Calculated properties

At the DFT-r2SCAN level, IrFe₄V in C2/m, monoclinic shows a product of resistivity and electron mean free path along the least favourable axis of 11.7 ×10⁻¹⁶ Ω m² and a degree of spin polarization of the current of -4 %.

At the DFT-r2SCAN level, Sn₂In₉Ba₃ in Immm, orthorhombic shows a 5s-projected electron count per Sn site in the occupied bands of 1.5, a centre of gravity of the occupied Sn 5s states with respect to the Fermi energy of -6.86 eV, a 5p-projected electron count per Sn site in the occupied bands of 2.7 and a centre of gravity of the occupied Sn 5p states with respect to the Fermi energy of -2.70 eV.

At the DFT-r2SCAN level, CuNbGeSi in P4/nmm, tetragonal shows a Bader partial charge averaged over Nb sites of 1.03 e, a Bader partial charge averaged over Cu sites of -0.22 e, a Bader partial charge averaged over Ge sites of -0.37 e and a Bader partial charge averaged over Si sites of -0.43 e.

According to DFT-r2SCAN, Ag₂PHSe₄ in P1, triclinic has an electron DOS effective mass of 0.31 m_e, a Nc at 300 K of 4.4e+18 per cm³, an energy separation to the next conduction band of 0.62 eV, an effective mass (holes) of 1.1 m_e, a density of states effective mass of holes of 1.6 m_e and a valence band effective density of states Nv at 300 K of 5e+19 per cm³.

According to r2SCAN shifted to the HSE06 gap, InMg₂CuS₄ in I-42m, tetragonal has a theoretical absorption onset relative to the band gap of 0.03 eV, an absorption threshold for vertical transitions at α = 10 μm⁻¹ of 3.26 eV, an α at 589 nm (direct transitions only) of 0.00 per μm and a theoretical maximum power conversion efficiency of a 0.5 μm thick solar cell from direct absorption of 13.3 %.

At the DFT-r2SCAN level, Cu₄BaS₄ in I4/m, tetragonal shows a bare conduction-electron plasma energy Ep of 2.42 eV, a smallest principal Drude plasma energy ħω_p of 1.92 eV, an energy of the lowest-lying plasmon of 1.73 eV, a width of the transparent region above the plasmon frequency of 0.00 eV, a solar absorptivity of the opaque material of 67 % and a daylight transmittance of a 10 nm film of 83 %.

At the DFT-r2SCAN level, VSnAgO₅ in C2/c, monoclinic shows a splitting of the top two valence bands of 0.13 eV.

At the DFT-r2SCAN level, PbCdEu in P6₃mc, hexagonal shows a Js of 0.94 T and a spin polarisation at the Fermi level of 60 %.

At the r2SCAN+rVV10 level, C10H8Cl2Cu2N2 in P21/c shows an electron band mass of 5.50 m_e.

At the r2SCAN+rVV10 level, KAmBr3 in Cmcm shows a cell volume per atom of 33.6 A^3/atom.

At the r2SCAN+rVV10 level, Gd₂BaTe₄ in Pnma, orthorhombic shows a hole effective mass along a of 0.30 m_e, a mh* along c of 1.1 m_e and a m*h,b of 1.7 m_e.

At the DFT-HSE06 level, Tl₂S₃ (thallic sulfide) in Cmc2₁, orthorhombic shows a theoretical band-gap energy of 1.27 eV.

At the DFT-r2SCAN level, SnVSb in Fmmm, orthorhombic shows a cell volume per atom of 20.8 A^3/atom.

At the DFT-r2SCAN level, ZnIrNi in I4mm, tetragonal shows a Bader partial charge averaged over Ni sites of 0.08 e, a Bader partial charge averaged over Ir sites of -0.45 e and a Bader partial charge averaged over Zn sites of 0.37 e.

According to r2SCAN+rVV10, C₁₄H₁₇ClO₃S in P2₁, monoclinic has an E_above_hull of 167 meV atom⁻¹, an E_coh of 4.70 eV/atom and a ρ of 1.43 g/cm^3.

According to DFT-r2SCAN, PtIr₃Sr₂Sb₄ in P-4m2, tetragonal has a ΔEf of -0.64 eV/atom.